{"formula": "triclinic K4TeO4", "sg": "P-1", "xc": "DFT (r2SCAN)", "magnetic moment [μB/atom]": 0.00}
{"formula": "orthorhombic Zr3Sb", "sg": "Cmcm", "xc": "r²SCAN+rVV10", "volume [Å³/atom]": 22.7}
{"formula": "NiAs-type IrSn", "sg": "P63/mmc", "xc": "DFT (r2SCAN)", "spin polarisation of the current, negative for the minority spin [%]": 0.00, "lowest plasma frequency of any direction [eV]": 5.32, "highest plasma frequency of any direction [eV]": 6.91, "resistivity times mean free path [10⁻¹⁶ Ω m²]": 11.3, "resistivity times mean free path, along the best axis [10⁻¹⁶ Ω m²]": 10.1, "resistivity times mean free path, along the worst axis [10⁻¹⁶ Ω m²]": 14.9}
{"formula": "trigonal VMg2O3", "sg": "P-3m1", "case": "neutral vacancy on the vanadium sublattice (v(V)), V-rich", "xc": "r²SCAN+U", "formation energy [eV]": 1.16}
{"formula": "orthorhombic Al6Co", "sg": "Cmcm", "xc": "DFT (r2SCAN)", "volume [Å³/atom]": 14.7}
{"formula": "monoclinic GaSc3Cs4P8S28", "sg": "C2", "xc": "HSEsol", "volume [Å³/atom]": 26.1}
{"formula": "tetragonal BaLi2P2", "sg": "I4/mmm", "xc": "DFT (r2SCAN)", "magnetic moment [μB/atom]": 0.00}
{"formula": "triclinic Mn3NiLi3O8", "sg": "P-1", "xc": "r²SCAN+U", "formation energy [eV/atom]": -1.98}
{"formula": "tetragonal Y4GeS3", "sg": "I4/mmm", "case": "(001) slab", "xc": "r²SCAN+rVV10", "surface energy [J/m2]": 0.93}
{"formula": "orthorhombic Y2TeSe2", "sg": "Immm", "case": "start: r²SCAN", "xc": "GW (G0W0@r²SCAN)", "computed band gap [eV]": 2.61}
{"formula": "tetragonal GaInCu2Se4", "sg": "I-4", "case": "(112) slab", "xc": "DFT (r2SCAN)", "remark": "may be polar", "surface energy [J/m2]": 0.57}
{"formula": "monoclinic Zn5Y2Si", "sg": "P2_1/m", "xc": "r²SCAN+rVV10", "shear modulus [GPa]": 56, "Young's modulus [GPa]": 138}
{"formula": "monoclinic Ga3ScN4", "sg": "Cm", "case": "Ga interstitial (Ga(i))", "xc": "the study of a defect (r²SCAN, against HSE06's band edges)", "defect's formation energy in mid-gap, under the growth that favours it [eV]": 3.51, "interstitial's formation energy in mid-gap, from its element [eV]": 3.51}
{"formula": "Cs2Se", "sg": "Pnma", "xc": "r²SCAN+rVV10", "density [g/cm³]": 4.46, "energy above competing phases [meV/atom]": -177, "cohesive energy [eV/atom]": 2.74, "experimental value": "Cs2Se (phase not stated): density = 4.39 g/cm³ (pycnometric), cohesive energy = 2.85 eV per atom (heats of formation)"}
{"formula": "triclinic Ga4Sr3O9", "sg": "P-1", "xc": "hybrid DFT (HSE06)", "complexity factor of the electrons in HSE06": 1, "electron mass in HSE06, in the lightest direction [mₑ]": 0.37, "electron mass in HSE06, in the heaviest direction [mₑ]": 0.40, "least vertical distance from the electrons' band to the next, near its edge, in HSE06 [eV]": 1.98, "assured complexity factor of the electrons in HSE06": 1, "assured density-of-states mass of the electrons in HSE06 [mₑ]": 0.39}
{"formula": "Ba4CaCu2Cr4F28", "sg": "C2", "xc": "r²SCAN+U", "shear modulus [GPa]": 20, "Young's modulus [GPa]": 53}